Simulation summary

Task: estimate the GGA-PBE result for the (100) surface of Pb4SnS5 in I4/mmm (6.3 Å film).
Answer: surface energy 0.5 J/m2

Q: What does r2SCAN meta-GGA give for a (001) slab of rock-salt AgCl (5.4 Å thin film) (remark: doubtful: it includes the strain energy of another functional's geometry)?
A: The surface energy is 0.2 J/m2.